PdSn5 intermetallic (Fmmm), Au replacing Pd (Au_Pd), 1 of 4 replaced / BEEF-vdW (remark: doubtful: it includes the strain energy of another functional's geometry) / ΔE_sub 0.77 eV
Hf2Zn (I4/mmm), Ta substituting for Hf, 1 in 18 / HSE06 / ΔE_sub 0.66 eV